{"formula": "alpha-quartz silica", "sg": "P3_221, no. 154", "case": "(N_O–As_Si) defect complex, charge +1, C1 symmetry, local vibrational mode: the only one, an asymmetric Si-N-As stretch, in a phonon gap", "xc": "r²SCAN", "remark": "its lab check passed, but had no case like this", "Δω_harm (¹⁴N → ¹⁵N at the defect N) [1/cm]": -24.1}